Computed values

crystal, space group, system, functional, remark, result
wurtzite ZnO, -, "(Li_Zn–Si_Zn) defect complex, charge +1, atom: Li with 4 O at 1.92 to 2.22 Å, part of the defect", HSE06 ΔSCF on r2SCAN geometries, "such values missed their lab check, which had only other elements", core-level Li 1s binding-energy shift (relative to Li on Zn's site at charge -1) 1.17 eV
Si-I, -, "(Sn_Si–Li_i) defect complex, charge +1, atom: Li with 9 Si at 2.45 to 2.77 Å and 1 Sn at 2.78 Å, part of the defect", r2SCAN ΔSCF, "such values missed their lab check, which had only other elements; one k-point can split like atoms by about 0.3 eV", core-level Li 1s binding-energy shift (relative to interstitial Li at charge +1) 0.00 eV; initial-state part of the Li 1s shift (relative to interstitial Li at charge +1) 0.00 eV; final-state (screening) part of the Li 1s shift (relative to interstitial Li at charge +1) 0.00 eV
InGaZnO4, P2/m, "(F_O–Li_Zn) defect complex, Ga and Zn ordered in rows, charge 0, on the O site with 1 Zn at 1.98 Å and 3 In at 2.15 to 2.17 Å, atom: Li with 4 O at 1.94 to 2.18 Å and 1 F at 2.10 Å, part of the defect", HSE06 ΔSCF on r2SCAN geometries, "such values missed their lab check, which had only other elements", core-level Li 1s binding-energy shift (relative to Li on Zn's site at charge -1) 0.60 eV